Simulation summary

## hexagonal ZrMoN2 (11-20) surface (space group P-6m2, No. 187), 9.0-Å-thick slab
DFT-PBE results
density of states within about 0.2 eV of the Fermi energy: 0.675 states/eV per atom

## B2 MnPd (110) surface, 17.4-Å-thick slab
DFT-PBEsol results
remark: not the ground state
density of states within about 0.2 eV of the Fermi energy: 0.493 states/eV per atom
spin polarisation of the electronic states near the Fermi level: -38.04 %

## cubic Li2AgSn (space group Fm-3m, No. 225)
DFT-PBE results
density of states within about 0.2 eV of the Fermi energy: 0.267 states/eV per atom
mean Fermi velocity ⟨v_F⟩: 11.17 10⁵ m/s

## hexagonal Os (10-10) surface (space group P6_3/mmc, No. 194), 11.9-Å-thick slab
DFT-r2SCAN results
density of states within about 0.2 eV of the Fermi energy: 0.843 states/eV per atom

## orthorhombic Ba2CuO3 (001) surface (space group Immm, No. 71), 13.0-Å-thick slab
DFT-PBEsol results
remark: doubtful
density of states within about 0.2 eV of the Fermi energy: 0.112 states/eV per atom

## TiGeSi (space group C2/c), (010) surface, 12.5 Å film
DFT (LDA) results
density of states within about 0.2 eV of the Fermi energy: 0.505 states/eV per atom

## trigonal HfTe2 (space group P-3m1, No. 164), ultrathin sheet, layer count 1
LDA (VWN) results
density of states within about 0.2 eV of the Fermi energy: 0.302 states/eV per atom

## PtInGa (space group F-43m), (110) surface, 10.9 Å film
DFT-PBE results
density of states within about 0.2 eV of the Fermi energy: 0.448 states/eV per atom

## cubic PtIn2 (space group Fm-3m, No. 225)
DFT-PBEsol results
density of states within about 0.2 eV of the Fermi energy: 0.379 states/eV per atom
mean Fermi velocity ⟨v_F⟩: 11.38 10⁵ m/s

## tetragonal Zr2Ag (001) surface (space group I4/mmm, No. 139), 12.1-Å-thick slab
DFT (LDA) results
density of states within about 0.2 eV of the Fermi energy: 1.455 states/eV per atom

## NiAs-type CrTe (10-10) surface, 10.5-Å-thick slab
DFT-PBE results
density of states within about 0.2 eV of the Fermi energy: 0.568 states/eV per atom
spin polarisation of the electronic states near the Fermi level: 32.44 %
maximum site-projected spin moment: 3.673 μB

## PtGa (space group P213), (001) surface, 5.0 Å film
DFT-r2SCAN results
remark: doubtful
density of states within about 0.2 eV of the Fermi energy: 0.429 states/eV per atom

## ZrTe2 (space group P-3m1), sheet, 1 layer
LDA (VWN) results
density of states within about 0.2 eV of the Fermi energy: 0.352 states/eV per atom

## tetragonal WGeSi (110) surface (space group I4mm, No. 107), 11.5-Å-thick slab
DFT-PBE results
density of states within about 0.2 eV of the Fermi energy: 0.628 states/eV per atom

## orthorhombic NiFe (001) surface (space group Pmma, No. 51), 8.6-Å-thick slab
DFT-PBEsol results
density of states within about 0.2 eV of the Fermi energy: 0.779 states/eV per atom
spin polarisation of the electronic states near the Fermi level: -53.71 %
maximum site-projected spin moment: 2.783 μB

## Heusler TiRu2Al
DFT-PBE results
density of states within about 0.2 eV of the Fermi energy: 0.879 states/eV per atom
mean Fermi velocity ⟨v_F⟩: 3.416 10⁵ m/s

## cubic Ta (space group Im-3m, No. 229)
optB88-vdW results
density of states within about 0.2 eV of the Fermi energy: 1.328 states/eV per atom
mean Fermi velocity ⟨v_F⟩: 6.073 10⁵ m/s

## ZrVSi (space group P4/nmm)
DFT-PBE results
density of states within about 0.2 eV of the Fermi energy: 0.501 states/eV per atom

## Nb2C (space group P-3m1), (10-10) surface, 16.3 Å film
DFT-PBE results
density of states within about 0.2 eV of the Fermi energy: 0.630 states/eV per atom

## rhombohedral Hf3NbC4 (space group R-3m, No. 166)
DFT-PBE results
density of states within about 0.2 eV of the Fermi energy: 0.250 states/eV per atom

## tetragonal CoCuAl (space group I4mm, No. 107)
DFT-PBE results
remark: doubtful
density of states within about 0.2 eV of the Fermi energy: 0.478 states/eV per atom

## L12-ordered PtFe3 (111) surface, 8.6-Å-thick slab
DFT-PBEsol results
remark: doubtful
density of states within about 0.2 eV of the Fermi energy: 1.199 states/eV per atom

## trigonal Pt2Ga3 (space group P-3m1, No. 164)
DFT-PBEsol results
density of states within about 0.2 eV of the Fermi energy: 0.228 states/eV per atom

## orthorhombic TiNiSi2 (100) surface (space group Pmn2_1, No. 31), 3.8-Å-thick slab
DFT-PBEsol results
density of states within about 0.2 eV of the Fermi energy: 0.580 states/eV per atom

## Cu2Al3, (010) thin film, ~9 Å slab cut parallel to {331} of the cubic parent structure, with Sn occupying the outermost Al sites
DFT-PBEsol results
density of states within about 0.2 eV of the Fermi energy: 0.362 states/eV per atom

## rhombohedral Ta2SiS2 (space group R-3m, No. 166), ultrathin sheet, 2-layer stack
PBE+D3(BJ) results
density of states within about 0.2 eV of the Fermi energy: 0.346 states/eV per atom

## monoclinic NbWS4 (space group Cm, No. 8), ultrathin sheet, 2-layer stack
r²SCAN+rVV10+SOC results
density of states within about 0.2 eV of the Fermi energy: 0.422 states/eV per atom

## monoclinic TaWSe4 (space group C2/m, No. 12), ultrathin sheet, layer count 1
optB88-vdW results
density of states within about 0.2 eV of the Fermi energy: 0.532 states/eV per atom

## orthorhombic NbMo (010) surface (space group Cmmm, No. 65), 11.5-Å-thick slab
AM05 results
density of states within about 0.2 eV of the Fermi energy: 0.844 states/eV per atom

## orthorhombic Hf4NbC3N2 (010) surface (space group Imm2, No. 44), 6.8-Å-thick slab
DFT-r2SCAN results
remark: doubtful
density of states within about 0.2 eV of the Fermi energy: 0.212 states/eV per atom

## CuPt-type GaAs0.5Sb0.5
DFT-PBE results
remark: doubtful
density of states within about 0.2 eV of the Fermi energy: 0.031 states/eV per atom

## Hf6CN5 (space group C2/m), (100) surface, 20.3 Å film
DFT-PBEsol results
density of states within about 0.2 eV of the Fermi energy: 0.267 states/eV per atom